Calculated properties

The etch step (*O)3Si(CH3) + HF(g) + NH3(g) → (*O)3SiF + CH4(g) + NH3(g) (HF replacing CH3, with NH3 as the proton's relay) on α-cristobalite SiO2(101) with 4.9 Si-CH3 per nm² (1.63 nm² cell) was studied in transition-state theory on HSE06-D3(BJ)//r2SCAN+rVV10 with a CCSD(T) cluster correction (remark: r2SCAN+rVV10 missed its lab check on barriers), where its log10 of the rate constant in s⁻¹ for reaction from the adsorbed state at 25 °C equals -16.6, its log10 of the rate constant in s⁻¹ for reaction from the adsorbed state at 250 °C equals -4.4 and its log10 of the rate constant in s⁻¹ for reaction from the adsorbed state at 600 °C equals 2.1.
The reaction Si2Cl6(g) → Si2Cl5* + Cl* (dissociative adsorption) at the two atoms of one dimer (bare Si and bare Si) on otherwise Cl-covered Si(001)-2×1 (2.36 nm² cell) was studied in transition-state theory on rev-vdW-DF2//r2SCAN+rVV10 (remark: r2SCAN+rVV10 missed its lab check on barriers), where its log10 of the rate constant (s⁻¹) for reaction from the adsorbed state at 800 °C equals 9.8 and its log10 of the rate constant (s⁻¹) for reaction from the adsorbed state at 1000 °C equals 10.2.
Within transition-state theory on HSE06-D3(BJ)//r2SCAN+rVV10, the reaction N-H* + WF6 → N-WF5* + HF (first ligand exchange) on β-Si3N4(10-10) with respective NH2 and NH surface densities of 4.5 and 4.5 nm⁻² (1.32 nm² supercell) (remark: r2SCAN+rVV10 missed its lab check on barriers; other bonds change too) is found to have a log10 of the rate constant (s⁻¹) for reaction from the adsorbed state at 400 °C of 7.3.